DFT results

## WS2, doped with 10^20.7 cm⁻³ Ta, grown at 1100 °C with anion share 0.9
VASP (PBEsol with hybrid band edges) results
remark: an upper limit
log10 of the compensating charge per cm³: 12

## GaAs:Be ([Be] = 10^19.62 cm⁻³, growth temperature 400 °C, anion share 0.6)
Our DFT code (r2SCAN) results
remark: an upper limit
log10 of the compensating charge per cm³: 12

## ZnTe, doped with 10^18.15 cm⁻³ P, grown at 485 °C with anion share 0.42
Our DFT code (r2SCAN) results
remark: an upper limit
log10 of the compensating charge per cm³: 12

## BAs with 15% BP, doped with 10^18.83 cm⁻³ Be, grown at 900 °C with anion share 0 and 10^−1 bar of hydrogen, annealed at 600 °C
VASP (PBEsol) results
remark: an upper limit
log10 of the compensating charge per cm³: 12

## Si:B,Sn grown at 1150 °C with [B] = 10^18.65 cm⁻³ and [Sn] = 10^19.1 cm⁻³
HSE (25% exact exchange in Si, 33% in Ge) defect energies in mass action results
remark: an upper limit
log10 of the compensating charge per cm³: 12

## GaP:Mg ([Mg] = 10^17 cm⁻³, growth temperature 900 °C, anion share 0)
VASP (PBEsol) results
remark: an upper limit
log10 of the compensating charge per cm³: 12

## SnO, doped with 10^17.5 cm⁻³ K, grown at 400 °C with anion share 1
VASP (PBEsol with hybrid band edges) results
remark: an upper limit
log10 of the compensating charge per cm³: 12

## SnSe:Na ([Na] = 10^18.3 cm⁻³, growth temperature 300 °C, anion share 1)
HSE (33% exact exchange) defect energies in mass action results
remark: an upper limit
log10 of the compensating charge per cm³: 12

## solid solution of 47 mol% GaAs in InAs, Be-doped at a level of 10^19.2 cm⁻³, grown under hydrogen (10^−1 bar, 500 °C, anion share 0.5) and thermally annealed at 400 °C
Our DFT code (r2SCAN) results
remark: an upper limit
log10 of the compensating charge per cm³: 12

## SnS doped to 10^19.46 atoms/cm³ with sodium and to 10^19.4 atoms/cm³ with lead (grown at 200 °C, anion share 1)
VASP (PBEsol with hybrid band edges) results
remark: an upper limit
log10 of the compensating charge per cm³: 12

## ZnTe:As ([As] = 10^17.4 cm⁻³, growth temperature 950 °C, anion share 0.5)
Our DFT code (r2SCAN) results
remark: an upper limit
log10 of the compensating charge per cm³: 12

## GaAs grown in a hydrogen ambient (10^−2 bar, 750 °C, anion share 0.2) with Zn at a doping level of 10^18.1 cm⁻³ and given a post-growth anneal at 500 °C
HSE (33% exact exchange) defect energies in mass action results
remark: an upper limit
log10 of the compensating charge per cm³: 12

## Ge, doped with 10^20.45 cm⁻³ Ga, grown at 600 °C with 10^−4 bar of hydrogen, annealed at 600 °C
Our DFT code (r2SCAN) results
remark: an upper limit
log10 of the compensating charge per cm³: 12

## 4H-SiC, doped with 10^17.2 cm⁻³ Al, grown at 1200 °C with anion share 1 and 10^−1 bar of hydrogen
VASP (PBEsol) results
remark: hydrogen from H2 or its compound with the anion, whichever gives it the lower chemical potential; an upper limit
log10 of the compensating charge per cm³: 12

## diamond (C), doped with 10^19.65 cm⁻³ B, grown at 1700 °C
VASP (PBEsol) results
remark: an upper limit
log10 of the compensating charge per cm³: 12

## solid solution of 40 mol% AlSb in GaSb, Zn-doped at a level of 10^18 cm⁻³, grown under hydrogen (10^−3 bar, 520 °C, anion share 0.5) and thermally annealed at 350 °C
Our DFT code (r2SCAN) results
remark: an upper limit
log10 of the compensating charge per cm³: 12